formula, symmetry, theory, B_0 [GPa]
ZrHf2S2Se4, "P-3m1, trigonal", rVV10, 37
NaLiMg2B2N4, "C222, orthorhombic", BLYP, 72